crystal; space group; functional; remark; energy of mixing from CsScMo2O8 and CsScW2O8 in the P-3m1 structure [meV/atom]
CsScMoWO8; P3m1, No. 156; DFT-LDA; doubtful: it includes the strain energy of another functional's geometry; 0.056